Calculated properties

Task: estimate the result of a mean-field microkinetic model on optB88-vdW//rev-vdW-DF2 (worse than guessing on published processes) for the thermal ALD cycle Ir(CH2CHCH2)3 / purge / CH3OH / purge for Ir on Ir(211) (doses: 10 Pa for 2 s then 100 Pa for 10 s, with 5 s purges) (remark: this model missed its lab check; every site acts as a step edge in the model; the precursor already loosens a ligand as it lands; the model has no sink for the precursor's carbon, so any that stays limits growth; self-limited growth, with solid C favoured; not yet steady; growth that counts as self-limited may still rise with the dose).
Answer: net number of Ir atoms deposited per unit area per cycle at 100 °C 8.2 atoms/nm²